Calculated properties

According to r2SCAN+rVV10, ordered ZnTe0.5Se0.5 (I-42d) has a magnetization M of 0.0 μB per atom. According to r2SCAN, Rh2CeGeSi (I4mm) has a magnetization M of 0.0 μB per atom. At the r2SCAN+rVV10 level, AlCuTeSe (Cc) shows a magnetization M of 0.0 μB per atom. At the r2SCAN level, Pt2Mg13 (P-1) shows a magnetization M of 0.0 μB per atom.